Computed values

Formula, Symmetry, System, Theory, Substitution energy E_sub [eV]
Pb7S2Se3Te2, P-1, "substitutional O on the Se site (site 1 of 2), sublattice concentration 1/6", HSE06, -0.13
Sc4InS2, P21/m, "substitutional Se on the S site, sublattice concentration 1/8", PBEsol, 0.89
Y2Ir3Zn, R-3m, "Rh substituting for Ir, 1 in 12", r2SCAN+rVV10, -0.01
BaMgH4, Cmcm, "Bi substituting for Mg, 1 in 8", PBEsol, 3.61